First-principles data

At the revTPSS level, a neutral Ti vacancy in tetragonal SrTiO3 [I4/mcm] (40-atom cell, from the pure elements) (remark: doubtful: it includes the strain energy of another functional's geometry) shows a defect formation energy of 15.18 eV.
At the PET-OMAD-S (machine-learned potential) level, a neutral nitrogen vacancy (next to 3 Hf and 2 Mo) in hafnium molybdenum nitride (HfMoN₂) [P6̄m2] (32-atom simulation cell, with respect to the elemental phases) shows a defect formation energy of 2.32 eV.
According to MACE-MPA-0 (machine-learned potential), a neutral niobium vacancy in WC-type niobium nitride ((0001) biaxial strain ε = -0.8%, 36-atom cell, N-rich limit) has a defect formation energy of 0.26 eV.
According to PBE+D3(BJ), a neutral sulfur vacancy (site 1 of 3) in titanium zirconium sulfide (Ti₂ZrS₆) [P3̄m1] (36-atom simulation cell, with respect to the elemental phases) has a defect formation energy of 3.44 eV.